Computed values

α-cristobalite SiO2(101) with a single-silanol density of 4.9 nm⁻², band of the symmetric Mo-Cl stretch of Cl bonded to Mo (one mode per cell) at the reacting site before the step O-MoCl4* + H2O → O-MoCl3(OH)* + HCl (earlier: MoCl5 binds at O-H and loses Cl as HCl), simulation cell of 1.6 nm²
functional: DFT-PBEsol
remark: not checked against measurements; less sure, as it couples to atoms that were held
infrared intensity (per cell, field normal to the surface): 22 km/mol